LiNbOsSn (space group No. 216) / DFT (LDA) / ΔE$_{f}$: -0.4 eV/atom